Computed values

a gold contact on AlGaAs$_2$(001) was studied in r2SCAN with HSE06 band edges (remark: this method failed a lab check: a barrier's change between two contacts on one III–V crystal; this method failed a lab check: a barrier's change between two nitrides or other such compounds on Si or Ge), where its Φ$_{Bn}$ equals 1.11 eV and its Φ$_{Bp}$ equals 0.633 eV. Within r2SCAN+rVV10 with HSE06 band edges, a rhodium(110)/barium orthotitanate (10$\bar{1}$) stack (remark: this method failed a lab check: a barrier's change between two metals on one substrate) is found to have a Φ$_{Bn}$ of 2.47 eV and a Φ$_{Bp}$ of 3.30 eV.